Computed values

* tetragonal BaScF5 (space group #123): HLE16 relative permittivity εr (electronic contribution, averaged over directions) 2.610, directionally averaged long-wavelength refractive index 1.615, refractive index difference ne − no -0.083
* orthorhombic BaCdO2 (space group #62): PBEsol (remark: doubtful) relative permittivity εr (electronic contribution, averaged over directions) 5.306, directionally averaged long-wavelength refractive index 2.304